Al3Sc2Si2 (C2/m)
functional: PBEsol
volume per atom: 16.7 Å³/atom

Ba3CaSn4Zn4 (C2/m)
functional: SevenNet-l3i5 (machine-learned potential)
volume per atom: 30.6 Å³/atom